compound, symmetry, system, functional, remark, result
α-quartz SiO2, "P3_221, no. 154", "Sn incorporated on the Si sublattice complexed with Ge incorporated on the Si sublattice, q = -1, S = 1/2, approximately C1 symmetry", PBEsol on HSE06 geometries, "a lower, rearranged state exists", net spin on all the Ge atoms 0.02 electrons; net spin on all the O atoms 0.59 electrons; net spin on all the Si atoms 0.02 electrons; net spin on all the Sn atoms 0.37 electrons
diamond-cubic Ge, "Fd-3m, no. 227", "substitutional W, measured lattice parameter, q = 0, total spin 1, roughly tetrahedral (Td)", hybrid DFT (HSE06), -, net spin on all the Ge atoms 0.23 electrons; net spin on all the W atoms 1.77 electrons
bixbyite In2O3, "Ia-3, no. 206", "Mg incorporated on the In sublattice complexed with Ge incorporated on the In sublattice, S = 1/2 center of charge +1 and roughly C1 symmetry, on one In site coordinated by 6 O at 2.18 Å on average and another by 6 O at 2.19 Å on average", PBEsol on HSE06 geometries, "a lower, rearranged state exists", net spin on all the Ge atoms 0.00 electrons; net spin on all the In atoms -0.01 electrons; net spin on all the Mg atoms -0.01 electrons; net spin on all the O atoms 1.02 electrons
baddeleyite (ZrO2), -, "N incorporated on the O sublattice complexed with Ge incorporated on the Zr sublattice, 0 charge state, spin-1/2, at the O site with 3 Zr neighbors at an average distance of 2.09 Å, near-C1 symmetry", r²SCAN on HSE06 geometries, this charge is never the stable one, net spin on all the Ge atoms -0.01 electrons; net spin on all the N atoms 0.89 electrons; net spin on all the O atoms 0.14 electrons; net spin on all the Zr atoms -0.02 electrons
zinc-blende Si0.5Ge0.5, "F-43m, no. 216", "Zn interstitial, chemically ordered alloy, defect charge +1, total spin 1/2, approximate point group Td", r²SCAN on HSE06 geometries, -, net spin on all the Ge atoms 0.32 electrons; net spin on all the Si atoms 0.47 electrons; net spin on all the Zn atoms 0.21 electrons
hexagonal GeO2, -, "H interstitial complexed with Hf incorporated on the Ge sublattice, q = 0, S = 1/2, approximately C1 symmetry", PBEsol on HSE06 geometries, this charge is never the stable one, net spin on all the Ge atoms 0.41 electrons; net spin on all the H atoms 0.02 electrons; net spin on all the Hf atoms 0.05 electrons; net spin on all the O atoms 0.52 electrons